Calculated properties

## monoclinic ZrO2 in P21/c, C on O's site next to Ti on Zr's site, charge +1, spin 1/2, on the O site with 3 Zr at a mean 2.09 Å, about C1 symmetry, nucleus: Zr with 7 O at 2.03 to 2.38 Å, 3.16 Å from the atom with the most spin
HSE06 results
remark: hardly checked against measurements for such a metal; this charge is never the stable one; the isotropic part is numerically unsure by about 3 MHz; the isotropic part lacks core polarization
principal ⁹¹Zr hyperfine value (smallest in size): -7.58 MHz
principal ⁹¹Zr hyperfine value (middle in size): -8.68 MHz
principal ⁹¹Zr hyperfine value (largest in size): -15.4 MHz

## ordered Hf₀.₅Zr₀.₅O₂ in Pc, monoclinic, Ti–Ga complex (Ti_Hf–Ga_Hf), polar orthorhombic phase, Hf and Zr in alternate (001) planes, charge 0, spin 1/2, about C1 symmetry, nucleus: Zr with 7 O at 2.03 to 2.25 Å, 2.18 Å from the atom with the most spin
HSE06 results
remark: hardly checked against measurements for such a metal; a lower, rearranged state exists; the isotropic part is numerically unsure by about 3 MHz; the isotropic part lacks core polarization
principal ⁹¹Zr hyperfine value (smallest in size): 4.90 MHz
principal ⁹¹Zr hyperfine value (middle in size): 5.74 MHz
principal ⁹¹Zr hyperfine value (largest in size): 6.18 MHz

## ZrSiO4 in I41/amd, Al on Si's site next to a vacancy of O, charge 0, spin 1/2, about Cs symmetry, nucleus: Zr with 7 O at 2.07 to 2.25 Å, 3.69 Å from the atom with the most spin
HSE06 results
remark: the isotropic part is numerically unsure by about 3 MHz; the isotropic part lacks core polarization
principal ⁹¹Zr hyperfine value (smallest in size): -26.7 MHz
principal ⁹¹Zr hyperfine value (middle in size): -32.1 MHz
principal ⁹¹Zr hyperfine value (largest in size): -58.6 MHz